Simulation summary

1. MgAl2O4 spinel in Fd-3m, +0.8% uniaxial strain along [110]: HSE12s theoretical band gap 7.52 eV
2. NaAgC2 in P4/mmm: PBEsol+D3 theoretical band gap 0.72 eV
3. monoclinic BaSrBiTaO₆ in Cm: LC-ωPBE theoretical band gap 8.49 eV
4. cubic Fr₂AgGaF₆ in Fm3̄m: HSE06 theoretical band gap 4.84 eV
5. hexagonal InGa₂P₃ in P6₃mc: HSE06 theoretical band gap 1.73 eV
6. trigonal SrLaAu₂Sb₂ in P3̄m1: HSE06 theoretical band gap 0.00 eV
7. rhombohedral Hf₂PdTe₆ in R3̄: PBEsol theoretical band gap 0.00 eV
8. SrAs2S4 in P1: HSE06 theoretical band gap 2.18 eV
9. orthorhombic RhCu₂In in Cmmm: vdW-DF-cx theoretical band gap 0.00 eV
10. rhombohedral Mg₃Hf₂ in R3̄m: HSE06 theoretical band gap 0.00 eV
11. trigonal SrSnSeO₆ in P312: r2SCANh theoretical band gap 3.88 eV
12. trigonal SrSnV₂O₈ in P3̄m1: HSE06 theoretical band gap 4.83 eV
13. tetragonal KTaAs₂ in I4̄2d, +1.6% biaxial strain parallel to (001): DD-r2SCANH theoretical band gap 1.10 eV
14. Ga5N2P2Sb in R3m: N12 theoretical band gap 0.00 eV
15. trigonal MgCd₃Zn₂Se₆ in P3m1, +1.6% biaxial strain parallel to (112̄0): HSE06 theoretical band gap 1.66 eV
16. tetragonal Lu₃GaAlN₅ in I4mm: r²SCAN theoretical band gap 0.43 eV
17. ZrPt2In in Fm-3m: HSE06 theoretical band gap 0.00 eV
18. tetragonal BaAuZnGa₂ in I4̄m2: r²SCAN theoretical band gap 0.00 eV
19. trigonal Ga₄NP₂Sb in P3m1, +2% axial strain along [11̄00] at fixed cross-section: AM05 theoretical band gap 0.00 eV
20. Sc2RuIr in P4/mmm: BEEF-vdW theoretical band gap 0.00 eV
21. monoclinic MgCu₂SiTe₃Se in Cm: HSE06 theoretical band gap 1.65 eV
22. Li4TeS3 in P1: B1WC theoretical band gap 2.32 eV
23. tetragonal MgCuZnCdSe₄ in I4̄, at a pressure of 4 GPa: HSE06 theoretical band gap 0.00 eV
24. TiVB4 in P6/mmm, 2 + 2 superlattice: HSE06 theoretical band gap 0.00 eV